Calculations on TaW₂MoTcO₁₅ [P1̄, triclinic] with HSE06 yield a calculated Eg^dir of 2.62 eV.
Calculations on BeGa₄P₄Se [Pmn2₁, orthorhombic] (carriers: holes) with HSE06 with spin-orbit coupling where it matters, averaged at 300 K, over all directions yield an average effective mass of holes with the HSE06 hybrid functional of 0.38 m_e.
With r2SCAN+rVV10, we obtain for BaLa₂SbTe₂ [P3̄m1, trigonal] a net magnetization of 0.00 μ_B/atom.
With r²SCAN, we obtain for BaCaMg₄N₄ [P3̄m1, trigonal] a volume per atom of 14.3 Å3/atom.
Calculations on GdLu2H3O3 [I-4m2] with r²SCAN yield a shear modulus G of 81 GPa and a tensile modulus of 204 GPa.
With r2SCAN+rVV10, we obtain for LiHg2InTe4 [I-42m] a volume per atom of 33.7 Å3/atom.
Calculations on Li₂Al₂W₃TeO₁₆ [P1, triclinic] with r²SCAN yield an optical dielectric constant calculated with r2SCAN of 4.22.
With r2SCAN+rVV10, we obtain for CsInS₂ [I4/mcm, tetragonal] a bulk modulus K of 27 GPa.
Calculations on Ti₅Te₄ [I4/m, tetragonal] with r²SCAN yield a formation energy per atom of -0.79 eV/atom.
Calculations on B₂O₃ [Pbcn, orthorhombic] with PBE0 yield a formation energy per atom of -2.45 eV/atom. In the lab, B2O3 (phase not stated) shows a formation enthalpy of -1273.5 kJ/mol (298.15 K).
With r²SCAN, we obtain for NaTh2S3 [C2/m] a net magnetization of 0.00 μ_B/atom.
Calculations on YOsB₂ [Pnma, orthorhombic] with r²SCAN yield a shear modulus G of 136 GPa and a tensile modulus of 338 GPa.